Computed values

At the HISS level, interstitial H in a-InGaZnO4 at a reduced density of 5.53 g/cm³ (Fermi level at the conduction band edge, relative to ½H2) (remark: a learned potential made the glass; not checked against measurements) shows a standard deviation over sites of the formation energy (charge +1) of 0.29 eV and a standard deviation over sites of the formation energy (charge -1, counting only the hydride at -1) of 0.34 eV.
At the r2SCAN on HSE06 geometries level, the vacancy-Hf pair (VO–HfSi) in low quartz (silica) (charge +1, spin 1/2, about C1 symmetry, nucleus: Si with 3 O at 1.58 to 1.59 Å, with the most spin) (remark: this charge is never the stable one) shows a net spin on the atom (in its Voronoi cell) of 0.430 electrons.